Simulation summary

crystal; system; functional; remark; defect level (+2/+1) above E_V of a-In3GaZn2O8 [eV]; conduction band minimum of amorphous In3GaZn2O8 minus the (+2/+1) charge transition level [eV]; defect level (+2/+1) above E_V of a-HfO2 [eV]; conduction band minimum of amorphous HfO2 minus the (+2/+1) charge transition level [eV]
interstitial O near the interface of amorphous HfO2 on amorphous In3GaZn2O8; 5.8 Å into the amorphous In3GaZn2O8 from interface 2, bonded to 1 O at charge +2, bonded to 1 Ga + 2 In + 1 Zn at charge -2; HSE06; "one site in one model; a metastable level; the glass itself may hold the carrier; includes a wider rearrangement of the stack; the defect moves or rebonds away from this site; not converged with the cell's size; this method missed its lab check"; 1.56; 0.71; 1.75; 3.81